{"formula": "Ni-Cu-Al compound Ni2CuAl", "sg": "I4/mmm", "case": "(100) facet, 9.3-Å-thick slab", "xc": "MACE-MPA-0 (machine-learned potential)", "γ_surf [J/m^2]": 1.93}